Computed values

The nearest metal to an H on metal at interstitial H (charge -1) in In-Ga-O in the amorphous phase (In:Ga at. ratio 2:1) was studied in r²SCAN ΔSCF (remark: not checked against measurements; a learned potential made the glass; without the cell's charged background, about 0.2 eV higher per unit of positive charge; some sites include a lasting rearrangement of the glass; most sites probably have a lower form), where its core-level In 3d binding-energy shift (relative to its element's mean in the defect-free film, mean over 21 sites where that is In) equals -0.15 eV, its core-level In 3d binding-energy shift (relative to its element's mean in the defect-free film, lowest of 21 sites where that is In) equals -0.68 eV, its core-level In 3d binding-energy shift (relative to its element's mean in the defect-free film, highest of 21 sites where that is In) equals 0.46 eV, its core-level In 3d binding-energy shift (relative to its element's mean in the defect-free film, mean over the 4 sites where it's bonded to 4 O and 1 H) equals -0.08 eV, its core-level In 3d binding-energy shift (relative to its element's mean in the defect-free film, mean over the 14 sites where it's bonded to 5 O and 1 H) equals -0.20 eV and its core-level In 3d binding-energy shift (relative to its element's mean in the defect-free film, mean over the 3 sites where it's bonded to 6 O and 1 H) equals 0.01 eV.

Within LAK ΔSCF on r²SCAN geometries, an In atom (with a share of the trapped electrons; neighbours O at 2.05, 2.13 and 2.23 Å; nearest metal In at 3.00 Å; 4.37 Å from the defect) at interstitial H (charge -1; as a hydroxyl; nearest metals In at 2.3 Å, In at 2.6 Å, In at 2.7 Å, In at 2.9 Å and In at 3.0 Å) in am-In₂O₃ (remark: not checked against measurements; a learned potential made the glass; metals trap two of the electrons, and in HSE06 such forms are almost never as stable as charge +1; includes a lasting rearrangement of the glass; without the cell's charged background, about 0.2 eV higher per unit of positive charge) is found to have a core-level In 3d binding-energy shift (relative to its element's mean in the defect-free film) of 0.14 eV.